compound, theory, energy from the start [eV]
"Si: silicon with 3 Cu added and 1 Si removed, in charge state +1, structure 04a200", r2SCAN, -0.54